* Cd6S3SeTe2 (space group P3m1), +1.5% biaxial strain in the (0001) plane: DFT-PBE strain along the (0001) plane normal -1.282 %
* ordered HfS0.5Se1.5 (space group P3m1), biaxially strained by +2% in the (0001) plane: PBE+D3(BJ) strain along the (0001) plane normal -0.833 %
* ScInAl2As4 (space group P3m1), -1.5% biaxial strain in the (0001) plane: DFT (LDA) strain along the (0001) plane normal 1.132 %
* Mo3IrO8 (space group R-3), -0.8% biaxial strain in the (0001) plane: DFT-PBE strain along the (0001) plane normal 0.587 %
* TaMoS2Se2 (space group P3m1), -1.5% biaxial strain in the (0001) plane: PBE+D3(BJ) strain along the (0001) plane normal 0.531 %
* ordered WS1.5Se0.5 (space group P-3m1), biaxially strained by -1.2% in the (0001) plane: PBE+D3(BJ) strain along the (0001) plane normal 0.402 %
* Cu3S2Se (space group P-6m2), biaxially strained by -4.5% in the (0001) plane: DFT-PBEsol strain along the (0001) plane normal 2.570 %
* HfZrTi2N4 (space group R3m), biaxially strained by +2% in the (0001) plane: DFT-PBE strain along the (0001) plane normal -1.487 %
* BiSbSe2Te (space group R3m), biaxially strained by +1.5% in the (0001) plane: PBE+D3(BJ) strain along the (0001) plane normal -1.696 %
* ordered InP0.75As0.25 (space group R3m), biaxially strained by +2% in the (0001) plane: DFT-PBEsol strain along the (0001) plane normal -1.177 %
* GeS (space group R3m), -0.75% biaxial strain in the (0001) plane: DFT (LDA) strain along the (0001) plane normal 0.804 %
* 1T-HfSe2 (space group P-3m1), biaxially strained by -1.5% in the (0001) plane: PBE+D3(BJ) strain along the (0001) plane normal 0.546 %
* WN (space group P63/mmc), +1.5% biaxial strain in the (0001) plane: DFT-PBEsol strain along the (0001) plane normal -0.876 %
* AgNiAsCl (space group R3m), biaxially strained by -0.75% in the (0001) plane: DFT-PBEsol strain along the (0001) plane normal 0.540 %
* Ti2Pt3Se10 (space group P-3m1), biaxially strained by -1.2% in the (0001) plane: PBE+D3(BJ) strain along the (0001) plane normal 1.471 %
* ordered MgSe0.25Te0.75 (space group P3m1), biaxially strained by -1% in the (0001) plane: DFT (LDA) strain along the (0001) plane normal 0.955 %
* ordered Ga0.5Al0.5N (space group P3m1), biaxially strained by -1.5% in the (0001) plane: DFT-PBE strain along the (0001) plane normal 0.723 %
* CoNbSe4 (space group P-6m2), biaxially strained by -1.5% in the (0001) plane: rev-vdW-DF2 strain along the (0001) plane normal 1.116 %
* HfMo2N3 (space group P-6m2), biaxially strained by +1.2% in the (0001) plane: DFT-r2SCAN strain along the (0001) plane normal -0.755 %
* α-Si3N4, biaxially strained by -1% in the (0001) plane: DFT-PBE strain along the (0001) plane normal 0.552 %
* Cu6Ir3Pt (space group P-6m2), -1.2% biaxial strain in the (0001) plane: DFT-PBEsol strain along the (0001) plane normal 0.984 %
* PbIrPAs (space group P3m1), -2% biaxial strain in the (0001) plane: DFT-r2SCAN strain along the (0001) plane normal 0.688 %
* hexagonal-diamond Ge (space group P63/mmc), +1.5% biaxial strain in the (0001) plane: DFT-PBEsol strain along the (0001) plane normal -0.454 %
* Li2Sn2C3 (space group R3m), +1.6% biaxial strain in the (0001) plane: DFT-PBEsol strain along the (0001) plane normal -0.785 %